PBEsol on HSE06 geometries predicts that gallium on the titanium site (Ga_{Ti}) in rutile TiO2 (charge 0, spin 1/2, about C1 symmetry, nucleus: Ti with 6 O at 1.81 to 2.14 Å, 2.14 Å from the atom with the most spin) has an isotropic ⁴⁷Ti hyperfine coupling a of 1.84 MHz, an axial ⁴⁷Ti hyperfine coupling b (A∥ = a + 2b) of -0.12 MHz, a quadrupole coupling eQVzz/h of ⁴⁷Ti of -21.2 MHz and a net spin on the atom (in its Voronoi cell) of -0.015 electrons.